Calculated properties

HSE06 hybrid DFT gives an O vacancy near the interface of HfO2/SiO2 on Si(001) (model 2) (2.8 Å into amorphous SiO₂ from interface 3 (second SiO₂/HfO₂ interface), site bonded to 2 Si) (remark: one site in one model; a metastable level; the carrier is trapped on other atoms nearby; its rebonding leaves an atom further out short of a bond; the defect moves or rebonds away from this site; not converged with the cell's size; this method missed its lab check) a transition level above valence band of Si (+2/+1) of 0.63 eV, a transition level below conduction band of Si (+2/+1) of 0.50 eV, a transition level above valence band of amorphous HfO2 (+2/+1) of 3.38 eV, a transition level below conduction band of amorphous HfO2 (+2/+1) of 2.18 eV, a transition level above valence band of amorphous SiO2 (+2/+1) of 4.27 eV and a transition level below conduction band of amorphous SiO2 (+2/+1) of 3.20 eV.

HSE06 hybrid DFT gives the H interstitial near the SiO₂/Si(001) interface (model 2) (site in a-SiO₂ at 3.9 Å from interface no. 1, coordinated by 1 H in the +1 state and by 1 H in the -1 state) (remark: one site in one model; its rebonding leaves an atom further out short of a bond; the defect moves or rebonds away from this site; this method missed its lab check) a transition level above valence band of Si (+1/0) of 0.23 eV, a transition level below conduction band of Si (+1/0) of 0.90 eV, a transition level above valence band of amorphous SiO2 (+1/0) of 3.99 eV, a transition level below conduction band of amorphous SiO2 (+1/0) of 3.48 eV, a transition level above valence band of Si (0/-1) of 0.90 eV and a transition level below conduction band of Si (0/-1) of 0.23 eV.